r2SCAN meta-GGA predicts that the neutral Sr vacancy in strontium gallium silicide SrGaSi (space group I41md, #109) (30-atom supercell) has an average outward displacement of the defect's nearest neighbors of -0.244 Å and a largest displacement magnitude among host-lattice atoms of 0.630 Å.

r2SCAN meta-GGA predicts that a neutral Se-on-Cd antisite in pyrite-type CdSe2 (space group Pa-3) (24-atom cell) has an average outward displacement of the defect's nearest neighbors of 0.003 Å and a largest displacement magnitude among host-lattice atoms of 0.027 Å.

r2SCAN meta-GGA gives a neutral Ta-on-W antisite defect (next to 3 Mo, 4 Ta and 1 W) in Ta3W4Mo2 intermetallic (space group P-3m1, #164) (36-atom supercell) an average outward displacement of the defect's nearest neighbors of 0.022 Å and a largest displacement magnitude among host-lattice atoms of 0.025 Å.

r2SCAN meta-GGA predicts that a neutral Ba-on-La antisite in Ba4Mg5La (space group P4/mmm) (40-atom cell) has an average outward displacement of the defect's nearest neighbors of 0.175 Å and a largest displacement magnitude among host-lattice atoms of 0.175 Å.